Computed values

| compound | system | theory | remark | result |
|---|---|---|---|---|
| gaseous SiH3(NEt2) | name: (diethylamino)silane | G0W0@ωB97X-D3(BJ)//ωB97X-D3(BJ) | not checked against measurements | IE of occupied level 13, numbered from the top with degenerate levels merged 21.1 eV; IE of occupied level 14, numbered from the top with degenerate levels merged 23.3 eV; IE of occupied level 15, numbered from the top with degenerate levels merged 24.4 eV; IE of occupied level 16, numbered from the top with degenerate levels merged 27.8 eV |
| gaseous ScCl2(NEt2) | name: dichloro(diethylamido)scandium | G0W0@ωB97X-D3(BJ)//ωB97X-D3(BJ) | not checked against measurements | IE of occupied level 13, numbered from the top with degenerate levels merged 16.0 eV; IE of occupied level 14, numbered from the top with degenerate levels merged 16.8 eV; IE of occupied level 15, numbered from the top with degenerate levels merged 16.9 eV; IE of occupied level 16, numbered from the top with degenerate levels merged 19.7 eV; IE of occupied level 17, numbered from the top with degenerate levels merged 21.1 eV; IE of occupied level 18, numbered from the top with degenerate levels merged 23.5 eV |
| gaseous AuMe(C2H4) | name: (ethylene)(methyl)gold | G0W0@ωB97X-D3(BJ)//ωB97X-D3(BJ) | not checked against measurements | IE of occupied level 13, numbered from the top with degenerate levels merged 25.6 eV |
| gaseous TiCp(OH)2 | name: (cyclopentadienyl)dihydroxotitanium | G0W0@ωB97X-D3(BJ)//ωB97X-D3(BJ) | not checked against measurements | IE of occupied level 13, numbered from the top with degenerate levels merged 22.8 eV; IE of occupied level 14, numbered from the top with degenerate levels merged 27.2 eV; IE of occupied level 15, numbered from the top with degenerate levels merged 29.5 eV |
| gaseous SiH2(NEt2)2 | name: bis(diethylamino)silane (BDEAS) | G0W0@ωB97X-D3(BJ)//ωB97X-D3(BJ) | - | IE of occupied level 13, numbered from the top with degenerate levels merged 16.0 eV; IE of occupied level 14, numbered from the top with degenerate levels merged 16.5 eV; IE of occupied level 15, numbered from the top with degenerate levels merged 17.5 eV; IE of occupied level 16, numbered from the top with degenerate levels merged 19.0 eV; IE of occupied level 17, numbered from the top with degenerate levels merged 19.6 eV |
| gaseous La(NH2)(OEt)2 | name: amidodiethoxolanthanum | G0W0@ωB97X-D3(BJ)//ωB97X-D3(BJ) | not checked against measurements | IE of occupied level 13, numbered from the top with degenerate levels merged 23.0 eV; IE of occupied level 14, numbered from the top with degenerate levels merged 23.8 eV; IE of occupied level 15, numbered from the top with degenerate levels merged 25.0 eV; IE of occupied level 16, numbered from the top with degenerate levels merged 25.1 eV; IE of occupied level 17, numbered from the top with degenerate levels merged 25.7 eV; IE of occupied level 18, numbered from the top with degenerate levels merged 29.4 eV |
| gaseous Rh(PF3)4 | name: tetrakis(trifluorophosphine)rhodium | G0W0@ωB97X-D3(BJ)//ωB97X-D3(BJ) | not checked against measurements | IE of occupied level 13, numbered from the top with degenerate levels merged 17.7 eV; IE of occupied level 14, numbered from the top with degenerate levels merged 18.8 eV; IE of occupied level 15, numbered from the top with degenerate levels merged 19.5 eV; IE of occupied level 16, numbered from the top with degenerate levels merged 19.7 eV; IE of occupied level 17, numbered from the top with degenerate levels merged 22.8 eV; IE of occupied level 18, numbered from the top with degenerate levels merged 22.9 eV |
| gaseous NbF3Cl2 | name: dichlorotrifluoroniobium | G0W0@ωB97X-D3(BJ)//ωB97X-D3(BJ) | not checked against measurements | IE of occupied level 13, numbered from the top with degenerate levels merged 25.5 eV; IE of occupied level 14, numbered from the top with degenerate levels merged 35.6 eV; IE of occupied level 15, numbered from the top with degenerate levels merged 36.6 eV |
| gaseous La(OH)(OEt)2 | name: diethoxo(hydroxo)lanthanum | G0W0@ωB97X-D3(BJ)//ωB97X-D3(BJ) | not checked against measurements | IE of occupied level 13, numbered from the top with degenerate levels merged 24.7 eV; IE of occupied level 14, numbered from the top with degenerate levels merged 25.1 eV; IE of occupied level 15, numbered from the top with degenerate levels merged 25.3 eV; IE of occupied level 16, numbered from the top with degenerate levels merged 29.2 eV; IE of occupied level 17, numbered from the top with degenerate levels merged 29.6 eV |
| gaseous NiCl2(SMe2) | name: dichloro(dimethyl sulfide)nickel | G0W0@ωB97X-D3(BJ)//ωB97X-D3(BJ) | not checked against measurements | IE of occupied level 13, numbered from the top with degenerate levels merged 11.9 eV; IE of occupied level 14, numbered from the top with degenerate levels merged 12.8 eV; IE of occupied level 15, numbered from the top with degenerate levels merged 12.9 eV; IE of occupied level 16, numbered from the top with degenerate levels merged 13.2 eV; IE of occupied level 17, numbered from the top with degenerate levels merged 13.5 eV; IE of occupied level 18, numbered from the top with degenerate levels merged 13.9 eV |
| gaseous InMe(NHtBu) | name: (tert-butylamido)(methyl)indium | G0W0@ωB97X-D3(BJ)//ωB97X-D3(BJ) | not checked against measurements | IE of occupied level 13, numbered from the top with degenerate levels merged 15.7 eV; IE of occupied level 14, numbered from the top with degenerate levels merged 18.0 eV; IE of occupied level 15, numbered from the top with degenerate levels merged 21.5 eV; IE of occupied level 16, numbered from the top with degenerate levels merged 22.2 eV; IE of occupied level 17, numbered from the top with degenerate levels merged 23.0 eV; IE of occupied level 18, numbered from the top with degenerate levels merged 23.8 eV |
| gaseous WF5(OSiMe3) | name: pentafluoro(trimethylsiloxo)tungsten | G0W0@ωB97X-D3(BJ)//ωB97X-D3(BJ) | not checked against measurements | IE of occupied level 13, numbered from the top with degenerate levels merged 15.8 eV; IE of occupied level 14, numbered from the top with degenerate levels merged 16.3 eV; IE of occupied level 15, numbered from the top with degenerate levels merged 17.4 eV; IE of occupied level 16, numbered from the top with degenerate levels merged 17.7 eV; IE of occupied level 17, numbered from the top with degenerate levels merged 18.3 eV; IE of occupied level 18, numbered from the top with degenerate levels merged 19.0 eV |
| gaseous SiH2Ph | name: dihydrido(phenyl)silicon | G0W0@ωB97X-D3(BJ)//ωB97X-D3(BJ) | not checked against measurements | IE of occupied level 13, numbered from the top with degenerate levels merged 16.5 eV; IE of occupied level 14, numbered from the top with degenerate levels merged 16.7 eV; IE of occupied level 15, numbered from the top with degenerate levels merged 17.8 eV; IE of occupied level 16, numbered from the top with degenerate levels merged 19.7 eV; IE of occupied level 17, numbered from the top with degenerate levels merged 23.6 eV; IE of occupied level 18, numbered from the top with degenerate levels merged 26.4 eV |
| gaseous Zr(NHMe)(NMe2)3 | name: tris(dimethylamido)(methylamido)zirconium | G0W0@ωB97X-D3(BJ)//ωB97X-D3(BJ) | not checked against measurements | IE of occupied level 13, numbered from the top with degenerate levels merged 15.3 eV; IE of occupied level 14, numbered from the top with degenerate levels merged 15.4 eV; IE of occupied level 15, numbered from the top with degenerate levels merged 15.7 eV; IE of occupied level 16, numbered from the top with degenerate levels merged 19.5 eV; IE of occupied level 17, numbered from the top with degenerate levels merged 20.9 eV; IE of occupied level 18, numbered from the top with degenerate levels merged 22.6 eV |
| gaseous Ge(OEt)3 | name: triethoxogermanium | G0W0@ωB97X-D3(BJ)//ωB97X-D3(BJ) | not checked against measurements | IE of occupied level 13, numbered from the top with degenerate levels merged 15.6 eV; IE of occupied level 14, numbered from the top with degenerate levels merged 15.7 eV; IE of occupied level 15, numbered from the top with degenerate levels merged 16.4 eV; IE of occupied level 16, numbered from the top with degenerate levels merged 17.8 eV; IE of occupied level 17, numbered from the top with degenerate levels merged 20.3 eV; IE of occupied level 18, numbered from the top with degenerate levels merged 20.7 eV |
| gaseous Cr(C2H4)(CO)4 | name: tetracarbonyl(ethylene)chromium | G0W0@ωB97X-D3(BJ)//ωB97X-D3(BJ) | not checked against measurements | IE of occupied level 13, numbered from the top with degenerate levels merged 16.6 eV; IE of occupied level 14, numbered from the top with degenerate levels merged 18.5 eV; IE of occupied level 15, numbered from the top with degenerate levels merged 19.2 eV; IE of occupied level 16, numbered from the top with degenerate levels merged 20.2 eV; IE of occupied level 17, numbered from the top with degenerate levels merged 24.9 eV; IE of occupied level 18, numbered from the top with degenerate levels merged 34.3 eV |
| gaseous SiMe2(NHtBu) | name: (tert-butylamido)dimethylsilicon | G0W0@ωB97X-D3(BJ)//ωB97X-D3(BJ) | not checked against measurements | IE of occupied level 13, numbered from the top with degenerate levels merged 14.5 eV; IE of occupied level 14, numbered from the top with degenerate levels merged 14.8 eV; IE of occupied level 15, numbered from the top with degenerate levels merged 15.3 eV; IE of occupied level 16, numbered from the top with degenerate levels merged 16.0 eV; IE of occupied level 17, numbered from the top with degenerate levels merged 16.5 eV; IE of occupied level 18, numbered from the top with degenerate levels merged 18.5 eV |
| gaseous VEt3(OH) | name: triethyl(hydroxo)vanadium | G0W0@ωB97X-D3(BJ)//ωB97X-D3(BJ) | not checked against measurements | IE of occupied level 13, numbered from the top with degenerate levels merged 14.3 eV; IE of occupied level 14, numbered from the top with degenerate levels merged 14.7 eV; IE of occupied level 15, numbered from the top with degenerate levels merged 15.3 eV; IE of occupied level 16, numbered from the top with degenerate levels merged 16.3 eV; IE of occupied level 17, numbered from the top with degenerate levels merged 19.8 eV; IE of occupied level 18, numbered from the top with degenerate levels merged 23.6 eV |
| gaseous Pt(O2CH)2 | name: bis(formato)platinum | G0W0@ωB97X-D3(BJ)//ωB97X-D3(BJ) | not checked against measurements | IE of occupied level 13, numbered from the top with degenerate levels merged 17.6 eV; IE of occupied level 14, numbered from the top with degenerate levels merged 18.0 eV; IE of occupied level 15, numbered from the top with degenerate levels merged 21.0 eV; IE of occupied level 16, numbered from the top with degenerate levels merged 21.3 eV; IE of occupied level 17, numbered from the top with degenerate levels merged 31.3 eV; IE of occupied level 18, numbered from the top with degenerate levels merged 34.6 eV |
| gaseous BCl2(NC4H8) | name: dichloro(pyrrolidino)borane | G0W0@ωB97X-D3(BJ)//ωB97X-D3(BJ) | - | IE of occupied level 13, numbered from the top with degenerate levels merged 15.9 eV; IE of occupied level 14, numbered from the top with degenerate levels merged 17.2 eV; IE of occupied level 15, numbered from the top with degenerate levels merged 18.0 eV; IE of occupied level 16, numbered from the top with degenerate levels merged 19.9 eV |
| gaseous Se(OMe) | name: methoxoselenium | G0W0@ωB97X-D3(BJ)//ωB97X-D3(BJ) | not checked against measurements | IE of occupied level 13, numbered from the top with degenerate levels merged 23.5 eV; IE of occupied level 14, numbered from the top with degenerate levels merged 31.9 eV |
| gaseous MoMeCl5 | name: pentachloro(methyl)molybdenum | G0W0@ωB97X-D3(BJ)//ωB97X-D3(BJ) | not checked against measurements | IE of occupied level 13, numbered from the top with degenerate levels merged 15.8 eV; IE of occupied level 14, numbered from the top with degenerate levels merged 23.1 eV; IE of occupied level 15, numbered from the top with degenerate levels merged 24.1 eV; IE of occupied level 16, numbered from the top with degenerate levels merged 25.1 eV; IE of occupied level 17, numbered from the top with degenerate levels merged 25.7 eV |
| gaseous AlPhCl | name: chloro(phenyl)aluminium | G0W0@ωB97X-D3(BJ)//ωB97X-D3(BJ) | not checked against measurements | IE of occupied level 13, numbered from the top with degenerate levels merged 15.6 eV; IE of occupied level 14, numbered from the top with degenerate levels merged 17.3 eV; IE of occupied level 15, numbered from the top with degenerate levels merged 19.6 eV; IE of occupied level 16, numbered from the top with degenerate levels merged 23.5 eV; IE of occupied level 17, numbered from the top with degenerate levels merged 24.6 eV; IE of occupied level 18, numbered from the top with degenerate levels merged 26.4 eV |
| gaseous PH2(OtBu) | name: (tert-butoxy)phosphine | G0W0@ωB97X-D3(BJ)//ωB97X-D3(BJ) | - | IE of occupied level 13, numbered from the top with degenerate levels merged 18.3 eV |
| gaseous Ir(EtCp)(CO)2 | name: dicarbonyl(ethylcyclopentadienyl)iridium | G0W0@ωB97X-D3(BJ)//ωB97X-D3(BJ) | not checked against measurements | IE of occupied level 13, numbered from the top with degenerate levels merged 15.6 eV; IE of occupied level 14, numbered from the top with degenerate levels merged 15.6 eV; IE of occupied level 15, numbered from the top with degenerate levels merged 15.9 eV; IE of occupied level 16, numbered from the top with degenerate levels merged 16.2 eV; IE of occupied level 17, numbered from the top with degenerate levels merged 17.3 eV; IE of occupied level 18, numbered from the top with degenerate levels merged 18.3 eV |
| gaseous PtOF2 | name: difluorooxoplatinum | G0W0@ωB97X-D3(BJ)//ωB97X-D3(BJ) | not checked against measurements | IE of occupied level 13, numbered from the top with degenerate levels merged 16.7 eV; IE of occupied level 14, numbered from the top with degenerate levels merged 17.4 eV; IE of occupied level 15, numbered from the top with degenerate levels merged 17.4 eV; IE of occupied level 16, numbered from the top with degenerate levels merged 18.0 eV; IE of occupied level 17, numbered from the top with degenerate levels merged 18.1 eV; IE of occupied level 18, numbered from the top with degenerate levels merged 30.3 eV |
| gaseous ZrCl3(OMe) | name: trichloro(methoxo)zirconium | G0W0@ωB97X-D3(BJ)//ωB97X-D3(BJ) | not checked against measurements | IE of occupied level 13, numbered from the top with degenerate levels merged 38.7 eV |
| gaseous Cr(C6H6) | name: (benzene)chromium | G0W0@ωB97X-D3(BJ)//ωB97X-D3(BJ) | not checked against measurements | IE of occupied level 13, numbered from the top with degenerate levels merged 24.3 eV; IE of occupied level 14, numbered from the top with degenerate levels merged 27.2 eV |
| gaseous ScCl3(NCMe) | name: (acetonitrile)trichloroscandium | G0W0@ωB97X-D3(BJ)//ωB97X-D3(BJ) | not checked against measurements | IE of occupied level 13, numbered from the top with degenerate levels merged 39.6 eV |
| gaseous phenol | - | G0W0@ωB97X-D3(BJ)//ωB97X-D3(BJ) | not checked against measurements | IE of occupied level 13, numbered from the top with degenerate levels merged 20.4 eV; IE of occupied level 14, numbered from the top with degenerate levels merged 23.5 eV; IE of occupied level 15, numbered from the top with degenerate levels merged 26.4 eV; IE of occupied level 16, numbered from the top with degenerate levels merged 32.8 eV |
| gaseous Ti(OMe)4(SMe2) | name: (dimethyl sulfide)tetramethoxotitanium | G0W0@ωB97X-D3(BJ)//ωB97X-D3(BJ) | not checked against measurements | IE of occupied level 13, numbered from the top with degenerate levels merged 14.9 eV; IE of occupied level 14, numbered from the top with degenerate levels merged 15.2 eV; IE of occupied level 15, numbered from the top with degenerate levels merged 15.3 eV; IE of occupied level 16, numbered from the top with degenerate levels merged 15.5 eV; IE of occupied level 17, numbered from the top with degenerate levels merged 19.6 eV; IE of occupied level 18, numbered from the top with degenerate levels merged 21.4 eV |
| gaseous Zr(NH2)2(NMe2)2 | name: diamidobis(dimethylamido)zirconium | G0W0@ωB97X-D3(BJ)//ωB97X-D3(BJ) | not checked against measurements | IE of occupied level 13, numbered from the top with degenerate levels merged 19.6 eV; IE of occupied level 14, numbered from the top with degenerate levels merged 22.7 eV; IE of occupied level 15, numbered from the top with degenerate levels merged 25.0 eV; IE of occupied level 16, numbered from the top with degenerate levels merged 26.8 eV; IE of occupied level 17, numbered from the top with degenerate levels merged 35.8 eV |